Simulation summary

Formula, Symmetry, Method, Aggregate compressional wave velocity VP [km s⁻¹], Transverse wave speed cT in a polycrystalline solid [km s⁻¹], Debye temperature from elastic wave velocities [K]
NiZnScY, F-43m, SevenNet-l3i5 (machine-learned potential), 4.301, 1.900, 239.0
Pb6SiO8, F-43m, MACE-MPA-0 (machine-learned potential), 2.737, 1.519, 182.5
ZnCd₃Te₂S₂, Pmm2, PBEsol, 3.719, 1.784, 197.7
Ga₄ZrSc, F-43m, MACE-MPA-0 (machine-learned potential), 5.796, 3.221, 412.4
PdNi₂Ir₃Sc₆, Cmmm, PBEsol, 4.929, 2.479, 327.6
Al₂GaBAs₄, Pmm2, PBEsol, 5.736, 3.327, 403.3
In₄NSb₂As, Pmm2, HSE06, 3.915, 2.084, 229.5
MgSr₂Ba, Fm-3m, HSE06, 2.825, 1.677, 154.2
Al₂Y₆O, Fm-3m, PET-OMAD-S (machine-learned potential), 4.977, 2.913, 335.3
NiIrScY, F-43m, SevenNet-l3i5 (machine-learned potential), 4.404, 1.870, 239.4
MgCaGe, F-43m, PET-OMAD-S (machine-learned potential), 5.202, 2.979, 335.8
SnGeSiN₄, Imma, PBEsol, 8.461, 5.080, 765.9
Zn₂Si₂P₂SbAs, P1, PBEsol, 5.606, 3.218, 384.6
RbCsSe, F-43m, SevenNet-0 (machine-learned potential), 2.398, 1.200, 109.9
SnCuLiMgS₄, I-4, PBEsol, 4.892, 2.458, 297.7
InAlZnTi₃, I4/mmm, PBEsol, 5.749, 3.161, 413.5
WTiGe₂Si₂, F222, PBEsol, 6.144, 3.617, 490.9
Ti4Pt4In2BiSb, I-4, PBEsol, 4.449, 2.211, 273.0
V₄NbMo, F-43m, PET-OMat-S (machine-learned potential), 6.247, 3.061, 416.5
AuNaTe, F-43m, PBEsol, 3.234, 1.679, 192.8
antiperovskite Mg₃NBi, -, PET-MAD-S 1.6 (machine-learned potential), 4.885, 2.952, 377.8
V6IrGe, Pm-3, PET-OMat-S (machine-learned potential), 6.192, 3.380, 470.4
AgPtZrMg, F-43m, PET-OMAD-S (machine-learned potential), 4.190, 1.899, 245.3
Al₂RbKO₄, I-4, PBEsol, 5.763, 2.989, 404.9